DFT results

Crystal  System  Theory  Remark  Highest local vibrational mode frequency of the defect (harmonic, frozen host) [cm-1]  Bader charge of that F [e]
interstitial fluorine in amorphous indium gallium zinc oxide (In:Ga:Zn = 1:2:1)  net charge -1, twofold-coordinated fluoride, F–Ga distances 1.90 and 2.10 Å  r²SCAN  a learned potential made the glass  429  -0.79